Computed values

reaction chain-C6* → CCCC* + C2* on Al-terminated θ-CuAl2(001), chain-C6: a chain of bare carbon atoms
functional: rev-vdW-DF2
remark: not checked against measurements
reaction energy at infinite separation of the adsorbed species: 0.26 eV

bare, unpassivated NiSi(010) (space group No. 62, Pnma setting, b shortest), Cl atom (bonded to Si of the surface; one of 2 alike) of reacted SnCl4 (split into Cl2Sn (on Ni and Si) and 2 × Cl (on Si)), at a coverage of 0.89/nm²
functional: r²SCAN ΔSCF on r²SCAN+rVV10 geometries
remark: its lab check passed, but had no case like this; the thin slab distorts; the surface is metastable, as it has a lower form; other products may be lower
Cl 2p3/2 core-level binding energy (CLBE, Fermi-level reference, aligned to one measured peak): 198.73 eV

the gas-phase dissociative electron attachment e⁻ + CHCl3 → CCl3 + H⁻
functional: B2GP-PLYP-D3(BJ)//ωB97X-D3(BJ)
remark: not checked against measurements
minimum energy thermochemically required for the reaction at 0 K: 3.34 eV

perovskite SrTiO₃ with 3 Sr replaced by Ba in a supercell of 4 formula units, lowest arrangement found, (001) film at +1% biaxial strain, space group Pmm2, pseudocubic axes a ≤ b, single domain at 0 K and fixed strain
functional: PBEsol
remark: the same calculation in r2SCAN+rVV10 missed its lab check; for one orientation of the dopants; the cell is polar, so this may be a frozen ferroelectric's response; omits the quantum motion that keeps real SrTiO3 non-polar
minimum principal static relative permittivity: 33.0
median eigenvalue of the static permittivity tensor εs: 60.4
maximum principal static relative permittivity: 410

HF-induced Si–C bond scission in SiF₃–CH₃ (low-k OSG cluster model) in water, explicit solvation by 2 further H2O, 1 mol dm⁻³ etchant, by an associative mechanism
functional: LC-ωPBE-D3(BJ)/SMD//B3LYP-D4
remark: this method missed its lab check; the change with temperature is unreliable
log10 of the pseudo-first-order Eyring rate constant per bond in s⁻¹ at 80 °C and 1 mol/L etchant: -10.0

gas-phase dissociative electron attachment e⁻ + MoO2Et → MoO2⁻ + C2H5
functional: CCSD(T)//ωB97X-D3(BJ)
remark: not checked against measurements; some of this molecule's thresholds have a large triples correction
minimum energy thermochemically required for the reaction at 0 K: 1.09 eV

HCl on the (101) face of fluorinated anatase TiO₂ with 5.2 terminal F and 5.2 bridging F per nm², non-dissociative adsorption, θ = 0.86 nm⁻²
functional: r²SCAN+rVV10
E_def(surface): 0.02 eV
adsorbate contribution to the deformation energy: 0.00 eV
adsorbate-surface interaction energy E_int at the adsorbed geometry: -0.23 eV
non-local van der Waals contribution to the adsorption energy: -0.11 eV
ZPE change on adsorption: 0.03 eV
highest harmonic vibrational frequency of the adsorbate: 2908 1/cm

H_i at the Si₃N₄/GaN interface for both polarities of GaN, 5.4 Å into the GaN from interface 2, the N face, (000-1), of GaN against Si3N4, bonded to 1 Ga + 1 N at charge +1, bonded to 3 Ga at charge -1
functional: HSE06
remark: one site in one model; a metastable level; the H stays a proton, with its electrons on the stack's own atoms; this method missed its lab check
defect transition level (0/-1) above EV of GaN: 2.03 eV
depth of the (0/-1) level below the GaN conduction band minimum: 1.18 eV
(0/-1) charge transition level above the VBM of amorphous Si₃N₄: 1.78 eV
trap level (0/-1) below EC of a-Si₃N₄: 2.66 eV